Q: What does MS2 give for TiWTaC3 in P3m1 (remark: doubtful: it includes the strain energy of another functional's geometry)?
A: The E_f is -0.45 eV/atom.

Task: estimate the DFT-PBE result for FePtNi3 in I4mm.
Answer: total magnetic moment per atom 0.97 μB per atom

Task: estimate the SevenNet-l3i5 (machine-learned potential) result for Pt2GeSi in Pmn21 (+0.5% biaxial strain in the (010) plane).
Answer: E(ε) − E(0) 0.297 meV/atom and half-trace of the in-plane stress tensor (compression negative) 0.584 GPa

Task: estimate the DFT-HSE06 result for a sheet of Bi4Sb2Te9.
Answer: calculated energy band gap 1.17 eV

Task: estimate the DFT-PBEsol result for InAl3O6 in C2/m (remark: doubtful).
Answer: volume 10.8 Å³/atom

Task: estimate the DFT-r2SCAN result for Ca2SnPbO6 in Fm-3m (with the lattice vectors of Sr2SnPbO6).
Answer: average nearest-neighbor distance 2.221 Å and mean distance between the calcium site and the 12 closest atoms 2.935 Å

Task: estimate the PET-OMat-S (machine-learned potential) result for Al4AsSb3 in R3m.
Answer: C44 26.44 GPa, polycrystalline Poisson's ratio ν (Hill average) 0.260, Vickers hardness predicted by an empirical model 4.484 GPa, speed of sound (longitudinal, polycrystalline) 4.792 km s⁻¹, speed of sound (shear waves, polycrystal) 2.728 km s⁻¹ and θ_D from elastic constants 295.5 K

Q: What does DFT-r2SCAN give for Si3GeSn2 in F222?
A: The lattice parameter a is 2.987 Å, the lattice constant b is 7.233 Å, the c lattice constant is 22.20 Å, the mass density is 5.459 g/cc and the average nearest-neighbor distance is 2.644 Å.

Q: What does DFT-PBE give for ReO3-type tungstic oxide (-0.75% (001) biaxial strain)?
A: The lowest q = 0 optical phonon frequency ν_opt (minus sign if imaginary) is -321.0 cm⁻¹.

Q: What does DFT-PBEsol give for ZrCu2Au in Fm-3m?
A: The volume is 15.0 Å³/atom.

Q: What does DFT-PBEsol give for a two-dimensional structure of lead(II) selenide (+2.4% equibiaxial in-plane strain)?
A: The electron affinity (EA) is 3.43 eV.

Task: estimate the r²SCAN+rVV10 result for face-centered cubic ruthenium metal.
Answer: electronic DOS in a window of about ±0.2 eV centered on the Fermi energy 1.027 states/eV per atom, average Fermi velocity 7.112 10⁵ m/s, Voigt–Reuss–Hill shear modulus 195.9 GPa, VRH Young's modulus 493.4 GPa, C11 511.1 GPa and C12 257.6 GPa
Experiment gives Ru (P63/mmc) a shear modulus of 172.7 GPa and a Young's modulus of 430 GPa.

Q: What does DFT-PBE give for LuCu2Si2 in I4/mmm?
A: The electronic DOS in a window of about ±0.2 eV centered on the Fermi energy is 0.202 states/eV per atom.

Q: What does DFT-PBEsol give for Co7Rh in Amm2?
A: The electronic DOS in a window of about ±0.2 eV centered on the Fermi energy is 1.023 states/eV per atom, the spin polarization near the Fermi level is -35.03 % and the highest spin magnetic moment among all atomic sites is 1.661 μB.

Q: What does DFT-PBE give for MnCoPtPd in Pmmm?
A: The electronic DOS in a window of about ±0.2 eV centered on the Fermi energy is 1.123 states/eV per atom, the average Fermi velocity is 2.901 10⁵ m/s, the spin polarization near the Fermi level is -32.51 % and the highest spin magnetic moment among all atomic sites is 3.470 μB.

Q: What does DFT (LDA) give for KMoAsCl2 in P-6m2?
A: The total magnetic moment per atom is 0.24 μB per atom.

Task: estimate the DFT (LDA) result for TiMoS4 in P-6m2 (under 6 GPa).
Answer: electronic density of states at the Fermi level N(E_F) 0.303 states/eV per atom

Q: What does rev-vdW-DF2 give for AgAu3O8 in Amm2?
A: The electronic DOS in a window of about ±0.4 eV centered on the Fermi energy is 0.328 states/eV per atom.

Task: estimate the bond-order (force field) result for CdZnTe2 in P3m1 (+1% (0001) biaxial strain).
Answer: lowest q = 0 optical phonon frequency ν_opt (minus sign if imaginary) 62.50 cm⁻¹

Q: What does GW (G0W0@PBEsol) give for gallium(III) nitride in P6_3/mmc?
A: The calculated E_g (direct) is 2.863 eV.
Experiment gives GaN (wurtzite, P63mc) a band gap of 3.44 eV (300 K).

Q: What does PBE+U give for PtCr2O4 in Imma?
A: The E_f is -1.54 eV/atom.

Task: estimate the DFT (LDA) result for Sc2InAlO6 in P-6m2 (at 16 GPa).
Answer: lattice parameter a 3.293 Å, c lattice constant 11.28 Å, mass density 5.138 g/cc and average nearest-neighbor distance 1.936 Å

Q: What does MACE-MPA-0 (machine-learned potential) give for Ge3NbO8 in P-4m2?
A: The volume is 10.5 Å³/atom.

Task: estimate the DFT-PBEsol result for Li4TaCo3O8 in R-3m (-4.5% uniaxial strain along [0001]) (remark: doubtful).
Answer: total magnetic moment per atom 0.62 μB per atom

Task: estimate the PET-OMAD-S (machine-learned potential) result for B4N3P in Pmm2.
Answer: E_f -0.76 eV/atom

Q: What does DFT-PBEsol give for a two-dimensional structure of TiSn3S8?
A: The electron affinity (EA) is 5.98 eV.

Task: estimate the DFT-PBEsol result for SrBa2F6 in P-3m1 (+2.25% shear strain between [0001] and [11-20]).
Answer: calculated energy band gap 6.69 eV

Q: What does PET-OMat-S (machine-learned potential) give for Sc2AsPO8 in I-4m2 (under biaxial strain of +1.5% in the (001) plane, other dimensions fixed)?
A: The E(ε) − E(0) is 4.185 meV/atom and the half-trace of the in-plane stress tensor (compression negative) is 3.733 GPa.

Task: estimate the PET-OMAD-S+D3(BJ) (machine-learned potential) result for Bi6TeSe5 in P3m1.
Answer: lowest q = 0 optical phonon frequency ν_opt (minus sign if imaginary) 23.62 cm⁻¹

Q: What does PET-OMat-S (machine-learned potential) give for tetragonal Nb4N3 (+3% (100) biaxial strain)?
A: The volume is 12.8 Å³/atom.

Task: estimate the WC result for Nb2O5 in Pbam (remark: doubtful: it includes the strain energy of another functional's geometry).
Answer: E_f -2.68 eV/atom
When Nb2O5 (phase not stated) is measured, the formation enthalpy is -1901.6 kJ/mol (298 K).

Q: What does DFT (LDA) give for CuPt-ordered In2PAs (-0.5% uniaxial deformation along [0001])?
A: The volume is 26.2 Å³/atom.